Simulation summary

We ran r2SCAN meta-GGA on an O atom (bonded to 2 Ga and 1 Zn; to 1 In, 2 Ga and 1 Zn without the defect; 3.83 Å from the defect) at interstitial H (charge -1; as a hydroxyl; nearest metals Ga at 2.4 Å, Ga at 2.5 Å, Zn at 2.8 Å, Ga at 2.9 Å and Ga at 3.1 Å) in amorphous InGaZnO4 (remark: not checked against measurements; a learned potential made the glass; metals trap two of the electrons, and in HSE06 such forms are almost never as stable as charge +1; without the cell's charged background, about 0.2 eV higher per unit of positive charge; with the core hole its sign may differ) and found that its initial-state contribution to the O 1s binding energy shift from the average over O atoms in the defect-free film is -0.48 eV and its initial-state O 1s core-level binding energy shift relative to the same atom in the defect-free structure is -0.41 eV.